Task: estimate the DFT-r2SCAN result for Sb on the As site in Pa3As4 in I-43d (1 in 16).
Answer: density of states within about 0.4 eV of the Fermi level 1.714 states/eV per atom

Task: estimate the DFT-HSE06 result for a neutral Al-on-Pt antisite in Ir3PtAl4 in P4/mmm (32-atom cell).
Answer: density of states within about 0.4 eV of the Fermi level 0.189 states/eV per atom

Task: estimate the DFT (LDA) result for PdAuAg6 in P-6m2.
Answer: density of states within about 0.4 eV of the Fermi level 0.273 states/eV per atom

Task: estimate the SCAN+rVV10 result for NbMoWSSe5 in Cm.
Answer: density of states within about 0.4 eV of the Fermi level 0.340 states/eV per atom

Q: What does DFT-PBEsol give for neutral antisite Rh on the W sublattice (site 3 of 3) in W3Rh5 in Amm2 (32-atom cell)?
A: The density of states within about 0.4 eV of the Fermi level is 0.773 states/eV per atom.

Task: estimate the DFT-HSE06 result for Y3PdNiCuAl3 in P3.
Answer: density of states within about 0.4 eV of the Fermi level 0.560 states/eV per atom

Task: estimate the r²SCAN+rVV10 result for Ge on the Al site in Co2FeAl in Fm-3m (1 in 8) (remark: doubtful).
Answer: density of states within about 0.4 eV of the Fermi level 0.290 states/eV per atom and spin polarisation near the Fermi level 23.59 %

Task: estimate the DFT-PBEsol result for FeNi5 in Amm2.
Answer: density of states within about 0.4 eV of the Fermi level 1.162 states/eV per atom, spin polarisation near the Fermi level -58.79 % and largest spin moment on one atom 2.662 μB

Q: What does DFT-r2SCAN give for Mo3SnS6Se2 in P3m1?
A: The density of states within about 0.4 eV of the Fermi level is 0.056 states/eV per atom.

Q: What does r²SCAN+SOC give for P on the Sb site (site 1 of 6) in In4GaAlSb6 in Pmm2 (1 in 12) (remark: doubtful)?
A: The density of states within about 0.4 eV of the Fermi level is 0.350 states/eV per atom.

Task: estimate the DFT (LDA) result for MoVSeTe3 in C2/m.
Answer: density of states within about 0.4 eV of the Fermi level 0.646 states/eV per atom

Q: What does DFT-r2SCAN give for Cd on the Ca site in SrCa2Zn2 in P4/mbm (6.25% Cd)?
A: The density of states within about 0.4 eV of the Fermi level is 0.707 states/eV per atom.

Q: What does optB88-vdW give for NiAs-type PdTe?
A: The density of states within about 0.4 eV of the Fermi level is 0.533 states/eV per atom.

Q: What does r²SCAN+rVV10 give for Mg2ZrRh in C2/m?
A: The density of states within about 0.4 eV of the Fermi level is 0.512 states/eV per atom.

Q: What does r²SCAN+D3(BJ)+SOC give for 6R-TaS2 in R3m?
A: The density of states within about 0.4 eV of the Fermi level is 0.502 states/eV per atom.

Q: What does DFT-HSE06 give for Ba on the Sr site in Sr2CaAl9 in R-3m (1 in 8)?
A: The density of states within about 0.4 eV of the Fermi level is 0.339 states/eV per atom.

Q: What does DFT (LDA) give for a neutral missing Np atom in NpAsSe in P4/nmm (24-atom cell)?
A: The density of states within about 0.4 eV of the Fermi level is 1.837 states/eV per atom, the spin polarisation near the Fermi level is 85.51 %, the net spin moment of the cell is 22.66 μB and the largest spin moment on one atom is 3.130 μB.

Task: estimate the GFN1-xTB (tight binding) result for Sb substituting for S (site 6 of 7) in NbW3S7Se in P3m1 (1 in 21).
Answer: density of states within about 0.4 eV of the Fermi level 0.480 states/eV per atom

Task: estimate the DFT-r2SCAN result for V12Al3Ge in Pmmm.
Answer: density of states within about 0.4 eV of the Fermi level 1.274 states/eV per atom

Q: What does AM05 give for W on the Al site in CuAl2O4 in Fd-3m (1 in 16)?
A: The density of states within about 0.4 eV of the Fermi level is 0.454 states/eV per atom, the spin polarisation near the Fermi level is -61.67 %, the net spin moment of the cell is 5 μB and the largest spin moment on one atom is 0.487 μB.

Task: estimate the optB88-vdW result for La2Rh4AgAs3 in C222.
Answer: density of states within about 0.4 eV of the Fermi level 0.566 states/eV per atom

Task: estimate the DFT-r2SCAN result for NiAuSn6 in C2/m (remark: doubtful).
Answer: density of states within about 0.4 eV of the Fermi level 0.451 states/eV per atom

Task: estimate the DFT-r2SCAN result for Os substituting for Fe in TiNbFe4 in F-43m (1 in 16) (remark: doubtful).
Answer: density of states within about 0.4 eV of the Fermi level 0.931 states/eV per atom, spin polarisation near the Fermi level 3.53 %, net spin moment of the cell 28.63 μB and largest spin moment on one atom 2.529 μB

Q: What does DFT (LDA) give for Ca2CoC2N2 in C2/c?
A: The density of states within about 0.4 eV of the Fermi level is 0.297 states/eV per atom.

Q: What does HISS give for Sc4As3Se in Cmmm?
A: The density of states within about 0.4 eV of the Fermi level is 0.201 states/eV per atom.

Task: estimate the MS1 result for Sn on the Mg site (site 3 of 3) in Mg3NbIr4 in P4/mmm (1 in 12).
Answer: density of states within about 0.4 eV of the Fermi level 0.185 states/eV per atom

Q: What does N12 give for IrBiO4 in P21/c?
A: The density of states within about 0.4 eV of the Fermi level is 0.584 states/eV per atom.

Task: estimate the DFT-PBEsol result for Hf3N in P6322.
Answer: density of states within about 0.4 eV of the Fermi level 0.544 states/eV per atom, shear modulus (Hill average) 84.46 GPa, Young's modulus (Hill average) 216.7 GPa, elastic constant C11 273.8 GPa, elastic constant C12 119.0 GPa and elastic constant C13 101.8 GPa

Q: What does r²SCAN+SOC give for Ta2Re4W in C2/m?
A: The density of states within about 0.4 eV of the Fermi level is 0.603 states/eV per atom.

Task: estimate the DFT-HSE06 result for TiNb2 in I4/mmm.
Answer: density of states within about 0.4 eV of the Fermi level 1.276 states/eV per atom

Q: What does BEEF-vdW give for Sc on the Ti site in TiFe4In in F-43m (1 in 4) (remark: doubtful)?
A: The density of states within about 0.4 eV of the Fermi level is 0.844 states/eV per atom, the spin polarisation near the Fermi level is -18.81 %, the net spin moment of the cell is 26.97 μB and the largest spin moment on one atom is 2.013 μB.

Task: estimate the DFT (LDA) result for ZrTiSe2Te2 in Pm.
Answer: density of states within about 0.4 eV of the Fermi level 0.413 states/eV per atom